Crystal	Space group	Case	Method	Remark	Result
(110)-oriented Al4 Rh1 Ru3 surface	P4/mmm, no. 123	10.5 Å thick film	LDA	-	density of states within about 0.2 eV of the Fermi energy 0.800 states/eV per atom
ordered Zr$_{0.75}$Ti$_{0.25}$Se$_{0.5}$Te$_{1.5}$	P2/m, no. 10	atomically thin sheet, 2L	HSE06+D3(BJ)	-	density of states within about 0.2 eV of the Fermi energy 0.130 states/eV per atom
Mo2C	R-3m	-	HSE06	-	density of states within about 0.2 eV of the Fermi energy 0.407 states/eV per atom; average Fermi velocity 6.705 10⁵ m/s
(11$\bar{2}$0)-oriented ordered V$_{2}$Ge$_{0.5}$Si$_{0.5}$N surface	P$\bar{6}$m2, no. 187	4.4 Å thick film	LDA	-	density of states within about 0.2 eV of the Fermi energy 0.831 states/eV per atom
P1 Pt1 Tm1	P$\bar{6}$m2, no. 187	-	r²SCAN	-	density of states within about 0.2 eV of the Fermi energy 2.037 states/eV per atom; average Fermi velocity 1.312 10⁵ m/s; spin polarisation in the vicinity of the Fermi level -80.88 %; maximum local spin moment 1.593 Bohr magnetons
(10$\bar{1}$0)-oriented Ir1 Pt2 surface	P$\bar{3}$m1, no. 164	7.2 Å thick film	LDA	doubtful	density of states within about 0.2 eV of the Fermi energy 1.480 states/eV per atom
(001)-oriented Ni1 O4 V1 surface	C2/m, no. 12	12.0 Å thick film	GGA-PBEsol	-	density of states within about 0.2 eV of the Fermi energy 0.287 states/eV per atom; spin polarisation in the vicinity of the Fermi level -7.85 %; maximum local spin moment 0.846 Bohr magnetons
Ge1 O4 Ti1	-	thin (100)-oriented layer, around 9 Å in thickness, indices relative to the ordered structure's axes, outermost Ti exchanged for Nb	GGA-PBEsol	-	density of states within about 0.2 eV of the Fermi energy 0.059 states/eV per atom
(0001)-oriented Cu3 Ti1 surface	P6$_{3}$/mmc, no. 194	8.3 Å thick film	HSE06	-	density of states within about 0.2 eV of the Fermi energy 0.719 states/eV per atom
(010)-oriented Al3 Pt1 Ru2 surface	Cmmm, no. 65	12.6 Å thick film	LDA	-	density of states within about 0.2 eV of the Fermi energy 0.435 states/eV per atom
Rb4Hg2O	C2/m	(010) surface, 10.7 Å film	GGA-PBEsol	-	density of states within about 0.2 eV of the Fermi energy 0.520 states/eV per atom
(110)-oriented Mg5 Zn1 surface	P4/mmm, no. 123	8.9 Å thick film	LDA	-	density of states within about 0.2 eV of the Fermi energy 0.396 states/eV per atom
(100)-oriented Ni1 Pt1 Ti1 Zn1 surface	I$\bar{4}$m2, no. 119	7.6 Å thick film	GGA-PBEsol	-	density of states within about 0.2 eV of the Fermi energy 0.799 states/eV per atom
(110)-oriented Ga3 Ir2 Pd1 surface	P4/mmm, no. 123	8.2 Å thick film	r²SCAN	doubtful	density of states within about 0.2 eV of the Fermi energy 0.498 states/eV per atom
(10$\bar{1}$0)-oriented Al1 Ru1 Zr1 surface	P$\bar{6}$2m, no. 189	14.7 Å thick film	r2SCAN+SOC	-	density of states within about 0.2 eV of the Fermi energy 0.624 states/eV per atom
Ag2 La1 Mg1	P6$_{3}$/mmc, no. 194	-	TM	-	density of states within about 0.2 eV of the Fermi energy 0.876 states/eV per atom
Ra2LuMoO6	Fm-3m	-	HISS	-	density of states within about 0.2 eV of the Fermi energy 0.360 states/eV per atom
(10$\bar{1}$0)-oriented Co1 Fe1 Ni2 surface	P$\bar{3}$m1, no. 164	4.3 Å thick film	GGA-PBEsol	-	density of states within about 0.2 eV of the Fermi energy 1.231 states/eV per atom; spin polarisation in the vicinity of the Fermi level -71.06 %; maximum local spin moment 2.742 Bohr magnetons
(11$\bar{2}$0)-oriented Au2 Ge1 Sb1 surface	R$\bar{3}$m, no. 166	5.9 Å thick film	r²SCAN	-	density of states within about 0.2 eV of the Fermi energy 0.530 states/eV per atom
(001)-oriented Al1 Pd8 surface	I4/mmm, no. 139	3.9 Å thick film	vdW-DF	-	density of states within about 0.2 eV of the Fermi energy 1.332 states/eV per atom
(001)-oriented Ni8 P2 Sc1 surface	C2/m, no. 12	20.2 Å thick film	HSE06	-	density of states within about 0.2 eV of the Fermi energy 0.404 states/eV per atom
HfZr3S6	C2/m	-	r2SCAN+SOC	-	density of states within about 0.2 eV of the Fermi energy 0.460 states/eV per atom
(110)-oriented Co3 Ti4 W1 surface	P4/mmm, no. 123	6.4 Å thick film	HSE06	-	density of states within about 0.2 eV of the Fermi energy 0.613 states/eV per atom
HfNbWC3	P3m1	(11-20) surface, 4.7 Å film	GGA-PBEsol	-	density of states within about 0.2 eV of the Fermi energy 0.632 states/eV per atom
(10$\bar{1}$1)-oriented Cu1 Ni2 Sn4 surface	R$\bar{3}$m, no. 166	3.6 Å thick film	r²SCAN	-	density of states within about 0.2 eV of the Fermi energy 0.655 states/eV per atom
FeCoGa	I4mm	(100) surface, 7.1 Å film	r²SCAN	-	density of states within about 0.2 eV of the Fermi energy 0.493 states/eV per atom; spin polarisation in the vicinity of the Fermi level -43.92 %; maximum local spin moment 3.060 Bohr magnetons
(10$\bar{1}$0)-oriented Al1 Ga2 Rh4 Y1 surface	R$\bar{3}$m, no. 166	5.0 Å thick film	HSE12s	-	density of states within about 0.2 eV of the Fermi energy 0.409 states/eV per atom
(10$\bar{1}$0)-oriented Al3 Au1 Rh2 Zr3 surface	P$\bar{6}$2m, no. 189	6.3 Å thick film	HSE06	-	density of states within about 0.2 eV of the Fermi energy 0.542 states/eV per atom
As2 Ba1 Sc2	I4/mmm, no. 139	-	vdW-DF3-opt1	-	density of states within about 0.2 eV of the Fermi energy 0.999 states/eV per atom
(100)-oriented Al5 Hf1 Rh2 surface	I4/mmm, no. 139	8.1 Å thick film	r²SCAN	-	density of states within about 0.2 eV of the Fermi energy 0.547 states/eV per atom
(001)-oriented Ag6 Mg1 Pd2 surface	C2/m, no. 12	18.0 Å thick film	GGA-PBEsol	doubtful	density of states within about 0.2 eV of the Fermi energy 0.258 states/eV per atom
(10$\bar{1}$1)-oriented Cu2 Hf1 surface	P6/mmm, no. 191	6.7 Å thick film	HSE06	-	density of states within about 0.2 eV of the Fermi energy 0.516 states/eV per atom